Computed values

## outward diffusion of B at the Ni-terminated δ-Ni2Si(100) surface, axes b < a < c, 1.9 B atoms/nm², from its most stable site 2.15 to 4.3 Å deep to that up to 2.15 Å deep
BEEF-vdW on rescaled rev-vdW-DF2 geometries results
remark: not checked against measurements; a host atom moved far off its site; metastable, as a structure with a displaced host atom lies lower; a whole plane shifted sideways, so it may depend on the slab's size
overall barrier (without zero-point energy): 0.44 eV

## SiC (#186), Si-site Sn at an a-type TED, polytype 4H, 1/3⟨11-20⟩(11̄00) slip system, ξ = [0001], minimum-energy core among those found, linear defect density of 1 per 10.1 Å
r2SCAN results
remark: this method missed its lab check in Si; may not be converged with the cell's size; a better reconstructed core would probably bind less
binding energy to the dislocation (positive if they attract, Fermi level 0.69 eV above the valence band): 2.47 eV
binding energy to the dislocation (positive if they attract, Fermi level 1.38 eV above the valence band): 2.47 eV